DFT results

InSb (F-43m) with Te on 3.12% of the Sb sites (4.5×10²⁰ cm⁻³) (periodic array of neutral dopants, at the undoped r2SCAN+rVV10 lattice, no spin-orbit coupling) was studied in LAK on r2SCAN geometries (remark: the same calculation in HSE06 missed its lab check), where its calculated host band gap change from the same number of free electrons alone (jellium countercharge, no dopant atoms) equals -0.005 eV.
Fe on Ga's site near the interface of Al2O3 on GaN(0001) (3.4 Å into the GaN from interface 1, the Ga face, (0001), of GaN against Al2O3) was studied in DFT-r2SCAN (remark: one site in one model; one charge is only metastable), where its defect transition level (0/-1) above E$_V$ of GaN equals 2.43 eV.
hydrogen at an interstitial site near the junction of monoclinic-phase ZrO$_2$(001) and amorphous SiO$_2$ (d = 0.7 Å from interface 1 into a-SiO$_2$, bonding: 1 O (q = +1), 1 Si (q = -1)) was studied in DFT-HSE06 (remark: one site in one model; this method missed its lab check), where its one third of the trace of the 1H hyperfine tensor A, atom with the most spin, charge state 0 equals 1403.8 MHz.
Within DFT-r2SCAN, a Ga dangling bond (backed by three N) with Ge in place of the Ga near the interface of SiO2 on the polar faces of Al0.25Ga0.75N (0.6 Å into the Al0.25Ga0.75N from interface 1, the metal face, (0001), of Al0.25Ga0.75N against SiO2) (remark: one site in one model; shallow levels aren't counted; includes a wider rearrangement of the stack) is found to have a stable charge state at the VBM of Al$_{0.25}$Ga$_{0.75}$N of 2 e and a stable charge state for the Fermi level at the Al$_{0.25}$Ga$_{0.75}$N conduction band minimum of 0.00 e.